Calculated properties

Ti₂Mo₃Si₄ (space group Pnma, no. 62) by r2SCAN → plasma frequency 2.27 eV, rms Fermi velocity 2.24 ×10⁵ m/s, resistivity times mean free path 23.0 ×10⁻¹⁶ Ω m², lowest plasma frequency 1.84 eV, highest plasma frequency 2.75 eV, resistivity times mean free path along best axis 15.6 ×10⁻¹⁶ Ω m²
ordered KNa₀.₅Li₀.₅Se (space group Ibam, no. 72) by r2SCAN+rVV10 shifted to the HSE06 gap → refractive index at long wavelengths 1.95, electronic permittivity 3.79, refractive index at 589 nm 2.03, birefringence at long wavelengths 0.021, birefringence at 589 nm 0.025, Abbe number 15
LuIn₃ (space group Pm3̄m, no. 221) by r2SCAN → electrons per atom (filled shells, Lu 5d) 2.4, band centre from the Fermi level (filled shells, Lu 5d) -2.43 eV, electrons per atom (filled shells, Lu 4f) 14, band centre from the Fermi level (filled shells, Lu 4f) -5.51 eV, electrons per atom (filled shells, In 5s) 1.1, band centre from the Fermi level (filled shells, In 5s) -5.60 eV
SrLaAuSn (space group F4̄3m, no. 216) by r2SCAN → mean Bader charge (Sr) 1.35 e, mean Bader charge (La) 1.48 e, mean Bader charge (Au) -1.25 e, mean Bader charge (Sn) -1.58 e
Pt₉InSb₂ (space group P4/mmm, no. 123) by r2SCAN → energy of formation -0.26 eV per atom
Pb₂CoWO₆ (space group C2/m, no. 12) by r2SCAN+U → hole mass (along b) 2.1 m_e, hole mass (at 11° from c) 2.5 m_e, hole mass (at 11° from the normal to the bc plane) 4.2 m_e
Ba₂Y₂Bi₂S (space group I4/mmm, no. 139) by r2SCAN+rVV10 → band centre from the Fermi level (filled shells, Bi 6p) -2.71 eV, electrons per atom (filled shells, S 3p) 4.7, band centre from the Fermi level (filled shells, S 3p) -5.42 eV
AcNiOsO₆ (space group P312, no. 149) by r2SCAN+U → electrons per atom (filled shells, Os 5d) 4.8, band centre from the valence band top (filled shells, Os 5d) -6.18 eV, electrons per atom (filled shells, O 2p) 4.8, band centre from the valence band top (filled shells, O 2p) -3.81 eV
Zr3NiPt2Zn3 (space group P-62m) by r2SCAN → colour CIELAB (L*) 81, colour CIELAB (a*) 0.00, colour CIELAB (b*) 4, colour CIELAB (C*) 4
Ca2NF (space group R3m) by r2SCAN → mean Bader basin volume (Ca) 13.2 Å³, mean Bader basin volume (N) 18.7 Å³, mean Bader basin volume (F) 17.4 Å³
MgMn₃O(PO₄)₃ (space group P2₁/m, no. 11) by r2SCAN+U → mean Bader basin volume (Mg) 5.1 Å³, mean Bader basin volume (Mn) 8.5 Å³, mean Bader basin volume (P) 2.7 Å³, mean Bader basin volume (O) 14.1 Å³
CaLaPd₂Pt₆B₂ (space group P6/mmm, no. 191) by r2SCAN → unscreened plasma energy of free electrons 3.67 eV, least unscreened plasma energy over polarisations 3.11 eV, lowest plasmon 20.80 eV, plasmonic quality −ε1/ε2 at 633 nm 0.07, sunlight absorbed by an opaque piece 40 %, daylight through a 10 nm film 22 %
Y₄Si₂C (space group C2/m, no. 12) by r2SCAN → net moment 0.30 μB per atom
Y₂PdAg₃ (space group Pmm2, no. 25) by r2SCAN → volume 21.6 Å³ per atom
Pd₂ZnBi (space group P4/mmm, no. 123) by r2SCAN → unscreened plasma energy of free electrons 5.91 eV, least unscreened plasma energy over polarisations 5.02 eV, lowest plasmon 11.89 eV, plasmonic quality −ε1/ε2 at 633 nm 0.49, sunlight absorbed by an opaque piece 35 %, daylight through a 10 nm film 23 %
RbMgRhCl₆ (space group P312, no. 149) by r2SCAN+rVV10 → theoretical band gap 2.27 eV
C₂₆H₂₈O₂S₄ (space group P1̄, no. 2) by r2SCAN+rVV10 → electrons per atom (filled shells, S 3p) 3.8, band centre from the valence band top (filled shells, S 3p) -4.07 eV
La₂CuGe₃ (space group Fmmm, no. 69) by r2SCAN → resistivity times mean free path along worst axis 37.1 ×10⁻¹⁶ Ω m²
FrGa3Cl8 (space group C2/m) by r2SCAN+SOC → valence spin splitting 0.00 meV, valence spin splitting coefficient α 0.00 eV Å, conduction spin splitting 0.00 meV, conduction spin splitting coefficient α 0.00 eV Å
Pd₂RhTe₆ (space group C2/m, no. 12) by r2SCAN+rVV10 → states at the Fermi level 0.40 per eV per atom
RhPd14Sb (space group Amm2) by r2SCAN → states at Fermi level with spin-orbit coupling 1.24 per eV per atom
Ca2SiS4 (space group Ama2) by r2SCAN → mean Bader charge (Ca) 1.55 e, mean Bader charge (Si) 2.70 e, mean Bader charge (S) -1.45 e
Cu₃TiF₈ (space group C222, no. 21) by r2SCAN+U → magnetisation 0.070 T, spin polarisation at Fermi level -100 %
Y₂Au₃Sn (space group Pmm2, no. 25) by r2SCAN → mean Bader basin volume (Y) 15.7 Å³, mean Bader basin volume (Au) 25.8 Å³, mean Bader basin volume (Sn) 25.8 Å³